Calculated properties

Zr-Ni-Ga compound Zr6NiGa2 [P-62m] by HSE06 => volume per atom 20 Å^3/atom
gamma′-Pt3Al, -2.25% uniaxial strain along [111] by mBEEF => volume per atom 14 Å^3/atom
magnesium cadmium zinc oxide (Mg2CdZn2O5) [R3m] by LDA => volume per atom 12 Å^3/atom
Na2HgCl4 [Cmmm] by r2SCAN+D3(BJ) => volume per atom 24 Å^3/atom